Simulation summary

AlCu3 (space group Pmmn, no. 59), freestanding 0.45-nm-thick (001)-oriented thin film, with b longer than a, 4 atomic layers, Al/Cu-terminated top and bottom, cleaved 0.77 Å above the next Cu layer by PBEsol on rescaled r2SCAN geometries (remark: this method missed its lab check on elements' work functions) -> work function Φ 4.68 eV
Mo3Si (space group Pm-3n, no. 223), freestanding 0.18-nm-thick (100)-oriented thin film, 1 atomic plane(s), mixed Mo-Si plane exposed top and bottom by PBEsol on rescaled r2SCAN geometries (remark: this method missed its lab check on elements' work functions; partly reconstructed from the ideal cut) -> work function Φ 4.15 eV
NW2 (space group I4_1/amd, no. 141), freestanding [110]-oriented nanowire, 0.55 nm in diameter,, 12 atoms/cell, cell formula W8N4 by DFT (r2SCAN) (remark: this method missed its lab check on elements' work functions; partly reconstructed from the ideal cut; magnetic here, unlike the bulk, perhaps spuriously; counted from a Fermi level inside its gap) -> work function Φ 4.11 eV
initially bare cubic TaN(100), after adsorbing 5.2 O per nm², 0.77 nm² cell by r2SCAN+rVV10 (remark: a rebuilt layer, which a real surface needn't reach; the starting surface has a lower form) -> Φ 4.49 eV
NiSi (space group Pnma, no. 62), freestanding [010]-oriented nanowire, 2.04 nm in diameter,, 92 atoms/cell, cell formula Ni46Si46 by RPBE on rescaled r2SCAN geometries (remark: this method missed its lab check on elements' work functions) -> work function Φ 4.56 eV
Al3Zr (space group I4/mmm, no. 139), freestanding [100]-oriented nanowire, 0.47 nm in diameter,, D0₂₃-type, 4 atoms per period along the axis, Al3Zr by RPBE on rescaled r2SCAN geometries (remark: this method missed its lab check on elements' work functions) -> work function Φ 3.68 eV
SiTa2 (space group I4/mcm, no. 140), freestanding [001]-oriented nanowire, 0.98 nm in diameter,, 24 atoms/cell, cell formula Ta16Si8 by RPBE on rescaled r2SCAN geometries (remark: this method missed its lab check on elements' work functions; partly reconstructed from the ideal cut) -> work function Φ 3.75 eV
Ni2Si (space group Pnma), free-standing 0.92 nm thick (010) film, 5 atomic layers by DFT (r2SCAN) (remark: this method missed its lab check on elements' work functions) -> work function Φ 4.98 eV
SiTi (space group Pnma, no. 62), freestanding 1.95-nm-thick (100)-oriented thin film, 24 atomic planes, both surfaces ending in Ti 0.86 Å above the adjacent Si plane as cut by DFT (r2SCAN) (remark: this method missed its lab check on elements' work functions) -> work function Φ 2.88 eV
Si2Ta (space group P6_222, no. 180), freestanding [10-10]-oriented nanowire, 0.58 nm in diameter,, 15 atoms/cell, cell formula Ta5Si10 by RPBE on rescaled r2SCAN geometries (remark: this method missed its lab check on elements' work functions; partly reconstructed from the ideal cut) -> work function Φ 4.23 eV
Al3Ir (space group P6_3/mmc, no. 194), freestanding [2-1-10]-oriented nanowire, 1.6 nm in diameter,, 56 atoms/cell, cell formula Al42Ir14 by RPBE on rescaled r2SCAN geometries (remark: this method missed its lab check on elements' work functions; partly reconstructed from the ideal cut) -> work function Φ 4.01 eV
OsSi (space group Pm-3m), free-standing 1.46 nm thick (110) film, 7 atomic layers by DFT (r2SCAN) (remark: this method missed its lab check on elements' work functions) -> work function Φ 5.09 eV
CH3 on RuAl(110) with mixed Al/Ru termination, periodic surface cell of 1.01 square nanometres by rev-vdW-DF2 -> Φ at 10.9 adsorbates per nm² 4.50 eV, average QTAIM (Bader) charge per adsorbate at 10.9 nm⁻² -0.35 e, Φ at 11.8 adsorbates per nm² 4.10 eV, average QTAIM (Bader) charge per adsorbate at 11.8 nm⁻² -0.37 e
Ru2Al3 (space group I4/mmm), free-standing 0.87 nm thick (110) film, 4 atomic layers by DFT (r2SCAN) (remark: this method missed its lab check on elements' work functions) -> work function Φ 4.61 eV
Ir(111), with a quarter layer of O in fcc hollows (2×2), after adsorbing 7.9 F per nm², 1.02 nm² cell by r2SCAN+rVV10 (remark: a rebuilt layer, which a real surface needn't reach; this method missed its lab check on level shifts) -> Φ 8.03 eV, ΔWF vs. unmodified surface 2.27 eV
NZr (space group Fm-3m, no. 225), freestanding 3.04-nm-thick (111)-oriented thin film, 23 atomic planes thick, zirconium outermost on each side by RPBE on rescaled r2SCAN geometries (remark: this method missed its lab check on elements' work functions) -> work function Φ 4.14 eV
adsorbed CH3CH(CH2)CH3 on Al/Cu-terminated η2-CuAl(001), axes b < c < a, periodic surface cell of 1.23 square nanometres by rev-vdW-DF2 (remark: the surface itself rearranges; a forced packing, past saturation) -> Φ at 6.5 adsorbates per nm² 4.29 eV, average QTAIM (Bader) charge per adsorbate at 6.5 nm⁻² -0.67 e
Al2Cu (space group I4/mcm, no. 140), freestanding 0.8-nm-thick (100)-oriented thin film, 8 atomic planes, both surfaces truncated at the Al plane 1.09 Å above the next Al plane, ordered array of 3.5 N adatoms per nm² on the upper surface by RPBE on rescaled r2SCAN geometries (remark: this method missed its lab check on elements' work functions; partly reconstructed from the ideal cut) -> electron work function W, mean of the top and bottom sides 4.22 eV
initially unpassivated HfN(100) with fluorine adsorbed to an areal density of 29.4 atoms/nm², in-plane supercell area: 0.81 nm2 by r2SCAN+rVV10 (remark: a rebuilt layer, which a real surface needn't reach; the slab may be too thin) -> Φ 6.98 eV, ΔWF vs. unmodified surface 4.53 eV
clean Nb(110) surface after uptake of 3.3 Br atoms/nm², in-plane supercell area: 0.92 nm2 by RPBE//r2SCAN+rVV10 (remark: r2SCAN+rVV10 missed its lab check on level shifts) -> Φ 4.03 eV, ΔWF vs. unmodified surface -0.36 eV
Ni (space group Fm-3m, no. 225), freestanding 1-nm-thick (111)-oriented thin film, 5-layer slab by RPBE on rescaled PBEsol geometries (remark: this method missed its lab check on elements' work functions) -> work function Φ 4.81 eV
CoSi2(111) (Si/Co/Si trilayer termination) + 3.6 O/nm² (adsorbed on the bare surface), in-plane supercell area: 1.10 nm2 by rev-vdW-DF2//r2SCAN+rVV10 (remark: a rebuilt layer, which a real surface needn't reach) -> Φ 5.43 eV, ΔWF vs. unmodified surface 0.13 eV
Ru (space group P63/mmc), free-standing 1.17 nm thick (10-10) film, 10 atomic layers, both faces Ru-terminated and cut 0.78 Å above the next layer, with 8.7 F atoms/nm² adsorbed in an ordered layer on the top face by RPBE on rescaled r2SCAN geometries (remark: this method missed its lab check on elements' work functions) -> electron work function W, mean of the top and bottom sides 5.44 eV
clean Pd(111) surface after uptake of 11.4 Cl atoms/nm², in-plane supercell area: 0.79 nm2 by r2SCAN+rVV10 (remark: a rebuilt layer, which a real surface needn't reach; its electronic state is in doubt; r2SCAN+rVV10's magnetism here may be an artefact; this method missed its lab check on level shifts) -> Φ 6.04 eV, ΔWF vs. unmodified surface 0.78 eV
Al3Hf (space group I4/mmm), free-standing 0.47 nm diameter [100] nanowire, D022 structure, 4 atoms per repeat, as Al3Hf by DFT (r2SCAN) (remark: this method missed its lab check on elements' work functions; magnetic here, unlike the bulk, perhaps spuriously) -> work function Φ 3.86 eV
clean Rh(111) surface after uptake of 5.4 Cl atoms/nm², in-plane supercell area: 0.75 nm2 by r2SCAN+rVV10 (remark: r2SCAN+rVV10's magnetism here may be an artefact; this method missed its lab check on level shifts) -> Φ 5.19 eV, ΔWF vs. unmodified surface -0.05 eV
Re (space group P6_3/mmc, no. 194), freestanding 0.45-nm-thick (0001)-oriented thin film, 2-layer slab by DFT (r2SCAN) (remark: this method missed its lab check on elements' work functions) -> work function Φ 4.75 eV
Si2Zr (space group Cmcm, no. 63), freestanding 0.73-nm-thick (001)-oriented thin film, 4-layer slab by DFT (r2SCAN) (remark: this method missed its lab check on elements' work functions) -> work function Φ 4.38 eV
Pt2Si (space group I4/mmm), free-standing 1.09 nm diameter [100] nanowire, 24 atoms per repeat, as Pt16Si8 by DFT (r2SCAN) (remark: this method missed its lab check on elements' work functions) -> work function Φ 5.12 eV
initially unpassivated NiAl(110) with nitrogen adsorbed to an areal density of 8.7 atoms/nm², in-plane supercell area: 0.92 nm2 by rev-vdW-DF2//r2SCAN+rVV10 (remark: a rebuilt layer, which a real surface needn't reach; r2SCAN+rVV10 missed its lab check on level shifts) -> Φ 4.18 eV, ΔWF vs. unmodified surface -0.71 eV
Al2Au (space group Fm-3m, no. 225), freestanding 0.64-nm-thick (110)-oriented thin film, 3-layer slab by RPBE on rescaled r2SCAN geometries (remark: this method missed its lab check on elements' work functions) -> work function Φ 4.43 eV
clean Mo(100) surface after uptake of 15.2 H atoms/nm², in-plane supercell area: 0.79 nm2 by rev-vdW-DF2//r2SCAN+rVV10 (remark: r2SCAN+rVV10 missed its lab check on level shifts; r2SCAN+rVV10's magnetism here may be an artefact) -> Φ 5.10 eV, ΔWF vs. unmodified surface 0.74 eV